Simulation summary

compound; space group; system; functional; remark; result
ordered Mg₀.₂₅Hg₀.₅Cd₀.₂₅Se; I4̄2m, No. 121; (110) slab, top layer MgCdSe₂, then Hg₂Se₂, from the bulk band edges; r2SCAN+rVV10; -; ionization potential 5.74 eV
ZnCu₂SiSe₂S₂; C2, No. 5; point defect Hᵢ, under the most favorable growth conditions for the defect; r2SCAN with HSE06 band edges; -; formation energy with Fermi level in mid gap 1.85 eV
Mg2InSbN4; Pmn21; (110) surface, ending in InN over MgN, from the bulk band edges; r2SCAN; -; ionization potential 5.19 eV
RuBa₂O₂Se₂; C2/m, No. 12; (111) slab, top layer O, then Se; r2SCAN; -; moment within spheres of topmost atoms (Ru) 1.03 μB
Heusler CrRu₂Ge; -; (100) slab, top layer CrGe, then 2 Ru; r2SCAN; -; work function 3.53 eV
MgGeN₂; Cm, No. 8; point defect C_{N}, at (0.2, 0, 0.09), Wyckoff 2a; HSE06; -; "transition level above valence band (0/-1) 1.17 eV; transition level below conduction band (0/-1) 1.59 eV"
LaMg4Cu; P-62m; (11-20) surface, ending in Mg over 2 Mg; r2SCAN; -; work function 3.42 eV
ilmenite-type SnTiO₃; -; point defect V_{Ti}; r2SCAN+rVV10 with HSE06 band edges; further charges may be stable; "transition level above valence band (0/-1) 0.01 eV; transition level below conduction band (0/-1) 1.88 eV; transition level above valence band (-1/-2) 0.06 eV; transition level below conduction band (-1/-2) 1.83 eV; transition level above valence band (-2/-3) 0.13 eV; transition level below conduction band (-2/-3) 1.76 eV"
InCuGeSe₄; I4̄, No. 82; point defect N_{Se}; DD-RSH-CAM; -; "transition level above valence band (0/-1) 1.50 eV; transition level below conduction band (0/-1) 0.70 eV"
MgZnTe2; I-42d; interstitial Mg; HSE06; -; "transition level above valence band (+2/+1) 2.06 eV; transition level below conduction band (+2/+1) 0.73 eV"
InAg₂BSe₄; I4̄, No. 82; point defect V_{Se}; r2SCAN with HSE06 band edges; further charges may be stable; "transition level above valence band (+2/0) 0.35 eV; transition level below conduction band (+2/0) 1.16 eV"
AlGaBaTe₄; P4/nbm, No. 125; (210) slab, top layer BaTe (out of BaGaAlTe₂), then Te, GaAlTe (out of BaGaAlTe₂) and Te, from the bulk band edges; r2SCAN+rVV10; -; ionization potential 4.49 eV
Sc6CoAl2; P-62m; (11-20) surface, ending in 2 Sc over CoAl2; r2SCAN; -; work function 3.30 eV
zinc-blende GaAs; F4̄3m, No. 216; migration of the Br interstitial, +1 charge state; r2SCAN; -; migration barrier (in all three dimensions) 1.13 eV
ScLaF₆; Fm3̄m, No. 225; (100) slab, top layer F, then LaScF₄; r2SCAN; -; "filled surface states above valence top 1.35 eV; tensile surface stress averaged over directions 0.0 N/m"
alpha-Al₂O₃; -; Ge_{Al}–Mg_{Al} pair; HSE06; "some electrons of Ge_Al–Mg_Al(-4) may be the host's own; some electrons of Ge_Al(-3) may be the host's own"; binding energy (positive if they attract) (Fermi level at the conduction band's bottom) -0.95 eV
DyLi₃Sb₂; P3̄m1, No. 164; point defect Zr_{Dy}; r2SCAN with HSE06 band edges; -; "unpaired electrons outside 4f shells (charge +1) 0.00; unpaired electrons outside 4f shells (charge 0) 1"
ordered ZnSe₀.₈S₀.₂; R3m, No. 160; point defect V_{S}; r2SCAN with HSE06 band edges; further charges may be stable; "zero phonon line (electron capture at charge +1) 1.60 eV; relaxation energy (electron capture at charge +1) 1.24 eV; mean phonon energy (electron capture at charge +1) 12 meV; lower bound on the Huang Rhys factor (electron capture at charge +1) 102.1; classical barrier to nonradiative capture (electron capture at charge +1) 0.03 eV"
Li3HoSb2; P-3m1; Sb vacancy; r2SCAN with HSE06 band edges; "further charges may be stable; 4f levels left out"; "transition level above valence band (+1/0) 0.13 eV; transition level below conduction band (+1/0) 0.01 eV"
BaZnBO₃F; P6̄, No. 174; point defect Si_{B}; r2SCAN with HSE06 band edges; -; "zero phonon line (hole capture at charge 0) 3.07 eV; relaxation energy (hole capture at charge 0) 1.98 eV; mean phonon energy (hole capture at charge 0) 54 meV; lower bound on the Huang Rhys factor (hole capture at charge 0) 36.9; classical barrier to nonradiative capture (hole capture at charge 0) 0.15 eV; emission peak if radiative (hole capture at charge 0) 1.09 eV"
Co₂Ge; Pnma, No. 62; (001) slab, top layer Co, then Ge; r2SCAN; -; work function 4.64 eV
rutile GeO₂; -; As_{Ge}–Hᵢ pair; PBE0; -; transition level above valence band (+2/0) 3.38 eV
Mg2Nb2O7; C2/m; (110) surface, ending in O over O and Mg; r2SCAN; -; "filled surface states above valence top 0.44 eV; tensile surface stress averaged over directions 1.6 N/m"
wurtzite GaN; -; Li_{Ga}–Zn_{Ga} pair; HSE06; "the host may rearrange around Li_Ga–Zn_Ga(+1); a lower state of Li_Ga–Zn_Ga(+1) may be missing"; binding energy (positive if they attract) (Li_Ga(+1) + Zn_Ga(0) → Li_Ga–Zn_Ga(+1)) 1.49 eV